Calculated properties

PbGe(110) surface (space group F-43m, cubic), 11.4 Å thin film by r²SCAN (remark: doubtful: it includes the strain energy of another functional's geometry) -> surface energy 0.6 J/m²
CsRbO (space group F-43m, cubic) by HSE06@PBE -> theoretical band gap 3.1 eV
GeSb2Se2Te2 (space group R3m), Pb substituting for Sb (next to 6 Se), 1 in 8 by rVV10 -> substitution energy -0.5 eV
chalcopyrite ZnSnSb2(110) surface, 9.0 Å thin film by PET-OMat-S+D3(BJ) (machine-learned potential) -> surface energy 0.6 J/m²
AlGa2N3 (space group Fmm2, orthorhombic), nanosheet, 1-layer by rVV10 -> ionization energy 5.4 eV
Bi2Sb2Se3Te3 (space group C2/m, monoclinic), nanosheet, 1-layer by PBE+D3(BJ) -> formation energy -0.2 eV per atom
HfVN2 (space group Pmmn, orthorhombic) by GGA-PBE -> density of states within about 0.2 eV of the Fermi level 0.500 states/eV per atom
GaAl2P2As (space group P3m1, trigonal), zinc dopant on an aluminum site (next to 3 As and 1 P), 1 of 8 replaced by GGA-PBE (remark: doubtful: it includes the strain energy of another functional's geometry) -> substitution energy 1.2 eV